DFT (r2SCAN) predicts that F impurity at the hcp-Ru Σ13(31-40)[0001] STGB (area per solute atom of 0.83 nm²) (remark: this method missed its lab check) has a lowest segregation energy, referenced to a substitutional site in bulk Ru (negative values favour segregation) of -1.95 eV.